Calculated properties

| Compound | System | Theory | Bond distance R(As–C) [Å] |
|---|---|---|---|
| gaseous trimethylarsine (AsMe3) | As atom (bonded to 3 C), isolated molecule | r2SCAN+rVV10 | 1.97 |